DFT results

Q: What does DFT (r2SCAN) give for CuAu14In (space group Amm2)?
A: The Cu 3d PDOS per atom integrated over occupied states is 9.8, the DOS-weighted average of E − E_F over occupied Cu 3d states is -2.54 eV, the Au 5d PDOS per atom integrated over occupied states is 9.8, the DOS-weighted average of E − E_F over occupied Au 5d states is -4.40 eV, the In 5s PDOS per atom integrated over occupied states is 1.4 and the DOS-weighted average of E − E_F over occupied In 5s states is -6.40 eV.

Task: estimate the DFT (r2SCAN) result for Ta5V5Ga6 (space group Pm).
Answer: Ga 4p PDOS per atom integrated over occupied states 2.5 and DOS-weighted average of E − E_F over occupied Ga 4p states -2.98 eV

Task: estimate the DFT (r2SCAN) result for La2RuAg (space group P2/m).
Answer: Ag 4d PDOS per atom integrated over occupied states 9.8 and DOS-weighted average of E − E_F over occupied Ag 4d states -5.12 eV

Task: estimate the r2SCAN+U result for Co2ZrGe4O12 (space group P4/nbm).
Answer: Ge 4p PDOS per atom integrated over occupied states 0.9, occupied Ge 4p band centre relative to the VBM -5.15 eV, O 2p PDOS per atom integrated over occupied states 5.0 and occupied O 2p band centre relative to the VBM -3.43 eV

Q: What does r2SCAN+rVV10 give for La4Ag3Sb8 (space group I-42m)?
A: The Sb 5s PDOS per atom integrated over occupied states is 1.6, the DOS-weighted average of E − E_F over occupied Sb 5s states is -9.03 eV, the Sb 5p PDOS per atom integrated over occupied states is 3.5 and the DOS-weighted average of E − E_F over occupied Sb 5p states is -2.30 eV.

Task: estimate the DFT (r2SCAN) result for LaMgInSn (space group Pmmm).
Answer: La 5d PDOS per atom integrated over occupied states 2.7, DOS-weighted average of E − E_F over occupied La 5d states -2.03 eV, La 4f PDOS per atom integrated over occupied states 0.1, DOS-weighted average of E − E_F over occupied La 4f states -1.09 eV, In 5s PDOS per atom integrated over occupied states 1.3 and DOS-weighted average of E − E_F over occupied In 5s states -5.21 eV

Task: estimate the r2SCAN+rVV10 result for FrGeH3 (space group Pmn21).
Answer: Ge 4s PDOS per atom integrated over occupied states 1.5, occupied Ge 4s band centre relative to the VBM -7.43 eV, Ge 4p PDOS per atom integrated over occupied states 2.9, occupied Ge 4p band centre relative to the VBM -2.64 eV, H 1s PDOS per atom integrated over occupied states 1.1 and occupied H 1s band centre relative to the VBM -4.65 eV

Q: What does r2SCAN+U give for NiCoPuO6 (space group P-31c)?
A: The Pu 5f PDOS per atom integrated over occupied states is 4.7, the occupied Pu 5f band centre relative to the VBM is -2.36 eV, the O 2p PDOS per atom integrated over occupied states is 4.6 and the occupied O 2p band centre relative to the VBM is -3.23 eV.

Q: What does r2SCAN+rVV10 give for SnSbSe3 (space group P21/m)?
A: The Sn 5s PDOS per atom integrated over occupied states is 1.6, the DOS-weighted average of E − E_F over occupied Sn 5s states is -6.64 eV, the Sn 5p PDOS per atom integrated over occupied states is 1.9, the Sb 5s PDOS per atom integrated over occupied states is 1.9, the DOS-weighted average of E − E_F over occupied Sb 5s states is -8.77 eV and the Sb 5p PDOS per atom integrated over occupied states is 2.5.

Q: What does DFT (r2SCAN) give for InGa14Al (space group Amm2)?
A: The Ga 4p PDOS per atom integrated over occupied states is 1.8, the DOS-weighted average of E − E_F over occupied Ga 4p states is -4.41 eV, the Al 3p PDOS per atom integrated over occupied states is 1.8 and the DOS-weighted average of E − E_F over occupied Al 3p states is -4.69 eV.

Task: estimate the r2SCAN+U result for Ba3CrTi2O9 (space group C2/m).
Answer: Ba 5p PDOS per atom integrated over occupied states 5.9, occupied Ba 5p band centre relative to the VBM -10.14 eV, Cr 3d PDOS per atom integrated over occupied states 4.0, occupied Cr 3d band centre relative to the VBM -2.95 eV, Ti 3d PDOS per atom integrated over occupied states 2.0 and occupied Ti 3d band centre relative to the VBM -3.17 eV

Task: estimate the DFT (r2SCAN) result for LaAu11Sn (space group C2/m).
Answer: La 5d PDOS per atom integrated over occupied states 2.0, DOS-weighted average of E − E_F over occupied La 5d states -3.47 eV, La 4f PDOS per atom integrated over occupied states 0.2, DOS-weighted average of E − E_F over occupied La 4f states -2.45 eV, Au 5d PDOS per atom integrated over occupied states 9.7 and DOS-weighted average of E − E_F over occupied Au 5d states -4.57 eV